Simulation summary

Q: What does PET-OMat-S (machine-learned potential) give for LuY$_4$P$_5$ [I4/m]?
A: The C$_{44}$ is 44.58 GPa, the Voigt-Reuss-Hill Poisson ratio ν$_{VRH}$ is 0.221, the longitudinal sound speed in the polycrystalline material is 5.635 km/s, the S-wave velocity of the polycrystalline material is 3.371 km/s and the Debye temperature from elastic constants is 393.4 K.

Task: estimate the TM result for beta-MoGe2 [I4/mmm] (+0.8% uniaxial strain along [110]).
Answer: DOS within ~0.2 eV of E$_F$ 0.201 states/eV per atom, avg. Fermi velocity v$_F$ 4.151 10⁵ m/s, strain energy 0.838 meV atom⁻¹ and tension-positive uniaxial stress 2.403 GPa

Task: estimate the GGA-PBEsol result for FeRe$_3$Hf$_2$ [R$\bar{3}$m].
Answer: magnetic moment per atom 0.4 μB/atom

Task: estimate the r²SCAN result for Ru2Ir9Co [P4/mmm] (remark: doubtful).
Answer: magnetic moment per atom 0.2 μB/atom

Q: What does r²SCAN give for Ba2P2O7 [C2/m]?
A: The E$_{form}$ is -3.0 eV per atom.

Task: estimate the WC result for ZnSn$_2$MgTe$_4$ [P2/m].
Answer: E$_{form}$ -0.4 eV per atom

Q: What does PET-OMat-S (machine-learned potential) give for Ir$_3$Co [Pm$\bar{3}$m]?
A: The isotropic shear modulus μ (Hill approximation) is 167.9 GPa, the Young's modulus E in the Hill approximation is 417.6 GPa, the C$_{11}$ is 432.4 GPa, the C$_{12}$ is 190.4 GPa, the C$_{44}$ is 209.2 GPa and the Voigt-Reuss-Hill Poisson ratio ν$_{VRH}$ is 0.243.

Q: What does PET-OMat-S (machine-learned potential) give for SnCa$_6$SiO$_2$ [P4/mmm] (P4/mmm ordering, 67% unlike pairs)?
A: The V/N is 22 Å3/atom.

Q: What does vdW-DF3-opt2 give for TiSe [Pnma]?
A: The theoretical E$_{gap}$ is 0.0 eV.

Task: estimate the RS-DDH result for C2N2O6S2 [C2/c] (at 6 GPa).
Answer: theoretical lowest direct bandgap 6.687 eV

Task: estimate the GGA-PBEsol result for Ru8Si [I4/mmm].
Answer: bulk modulus K 311 GPa

Q: What does HSE03 give for Ba4SbTe2I [F222] (remark: doubtful: it includes the strain energy of another functional's geometry)?
A: The ΔE vs. I4/mmm order is 19.66 meV atom⁻¹.

Task: estimate the SevenNet-0 (machine-learned potential) result for In4Ta2O11 [P-1].
Answer: lowest optical phonon frequency at Γ (imaginary shown as negative) 44.31 1/cm

Q: What does GGA-PBEsol give for TlScK$_2$Cl$_6$ [R3]?
A: The E$_{form}$ is -1.9 eV per atom.

Task: estimate the r²SCAN+D3(BJ) result for TaMo3S7Se [Cm].
Answer: length of lattice vector a 25.25 angstrom, lattice constant b 3.229 angstrom, lattice constant c 5.597 angstrom, mass density 5.762 g/cc, average nearest-neighbor distance ⟨d$_{NN}$⟩ 2.420 angstrom and ∠(a, c) of the conventional cell 102.8 deg

Task: estimate the r²SCAN+D3(BJ) result for SbS2 [C2/m].
Answer: m$_e$* 0.30 m_e

Q: What does LDA give for Ni$_2$VSi$_3$ [P$\bar{4}$m2]?
A: The DOS within ~0.4 eV of E$_F$ is 0.672 states/eV per atom.

Q: What does GW (G₀W₀@HSE06) give for CoCaS$_2$O$_8$ [C2/m] (+1% [100] uniaxial strain, lateral dimensions fixed)?
A: The theoretical E$_{gap}$ is 7.7 eV.

Q: What does GGA-PBEsol give for Al$_5$GaP$_5$As [P3m1]?
A: The V/N is 21 Å3/atom.

Q: What does MEAM (force field) give for Ni$_5$Pt$_7$ [Pmm2] ((010) plane strained biaxially by -1%)?
A: The V/N is 13 Å3/atom.

Q: What does r²SCAN give for Ir2Sn2SeS [Pc] (+2.4% biaxial strain in the (010) plane, other dimensions held)?
A: The m$_e$* is 1.75 m_e.

Q: What does r²SCAN give for PtNiHf$_5$Ti [Pmm2]?
A: The V/N is 19 Å3/atom.

Task: estimate the PET-OMAD-S+D3(BJ) (machine-learned potential) result for Kr [Im$\bar{3}$m] (1.5 GPa).
Answer: V/N 39 Å3/atom

Task: estimate the r²SCAN+rVV10 result for Y4PdAu2Zn [R-3m].
Answer: V/N 22 Å3/atom